Simulation summary

tetragonal RhMoTi2 (space group P4/mmm, #123) by r2SCAN => unscreened Drude plasma energy 4.76 eV, minimum principal-axis bare plasma energy ħω_p,min 4.27 eV, lowest-energy plasmon 10.99 eV, plasmonic quality factor −ε1/ε2 at 633 nm 0.17, solar energy absorption of an opaque layer 37 %, fraction of daylight transmitted by a 10-nm-thick film 18 %
triclinic C16H17NO5S (space group P-1, #2) by HSE06 => calculated VBM–CBM gap 3.0 eV
rhombohedral BiAc3Rb4S8 (space group R-3m, #166) by r2SCAN+rVV10 => formation energy from the elements -1.9 eV per atom
rhombohedral Y2CaK7B15O30 (space group R32, #155) by r2SCAN => mean Bader atomic volume of potassium 20.8 Å3, mean Bader atomic volume of calcium 12.5 Å3, mean Bader atomic volume of yttrium 12.7 Å3, mean Bader atomic volume of boron 1.6 Å3, mean Bader atomic volume of oxygen 17.6 Å3